DFT results

formula  symmetry  theory  result
La2Co4InGe3  P-4m2, #115  r²SCAN  elastic constant C11 147 GPa; elastic constant C12 36.8 GPa; elastic constant C13 70.1 GPa; elastic constant C33 140 GPa; elastic constant C44 62.2 GPa; elastic constant C66 56.7 GPa
HfZr5P6  C2/m, #12  r²SCAN  elastic constant C44 120 GPa; elastic constant C55 119 GPa; elastic constant C66 87.5 GPa; elastic constant C15 -46.0 GPa; elastic constant C25 45.9 GPa; elastic constant C35 -0.2 GPa